{"compound": "Sc4ZrCu", "space_group": "No. 123", "method": "LDA", "V/N [Å³ per atom]": 20.2}
{"compound": "Hf2Mn3Fe", "space_group": "No. 166", "system": "ε_[0001] = +2%, uniaxial", "method": "vdW-DF-cx", "net magnetic moment μ [μB per atom]": 0.46}
{"compound": "CsAg2F3", "space_group": "No. 71", "method": "GGA-PBEsol", "V/N [Å³ per atom]": 18.6}
{"compound": "AgCuAl2", "space_group": "I4/mmm", "system": "on the lattice of AgCuZn2", "method": "HSE", "density of states within about 0.2 eV of the Fermi energy [states/eV per atom]": 0.308, "avg. Fermi velocity vF [10⁵ m/s]": 9.296}
{"compound": "Ni5ZnSe", "space_group": "P4/mmm", "method": "GGA-PBEsol", "remark": "without LO-TO splitting", "highest phonon wavenumber at q = 0 (without LO–TO splitting) [1/cm]": 289}
{"compound": "Sr2Ge4Te5S", "space_group": "No. 12", "method": "MACE-MPA-0 (machine-learned potential)", "V/N [Å³ per atom]": 29.5}
{"compound": "Ti4AuC2Sb", "space_group": "No. 187", "method": "vdW-DF-cx", "V/N [Å³ per atom]": 14.1}
{"compound": "InGa2AlAs4", "space_group": "No. 25", "system": "under biaxial strain of +2.4% in the (100) plane", "method": "HSE", "calculated direct band gap [eV]": 0.836, "strain energy per atom [meV per atom]": 12.53, "mean biaxial stress (tension positive) [GPa]": 3.353}
{"compound": "ScGa2AlO6", "space_group": "No. 148", "method": "QSGW", "calculated direct band gap [eV]": 7.338}
{"compound": "RbKZnSn", "space_group": "No. 11", "system": "under biaxial strain of +2.4% in the (001) plane", "method": "HSE", "remark": "without LO-TO splitting", "highest phonon wavenumber at q = 0 (without LO–TO splitting) [1/cm]": 228}
{"compound": "Rh2PtCuAl4", "space_group": "No. 21", "method": "rVV10", "formation energy [eV/atom]": -0.81}
{"compound": "LiBa4B3N6", "space_group": "No. 229", "method": "HLE16", "calculated band-gap energy [eV]": 3.65}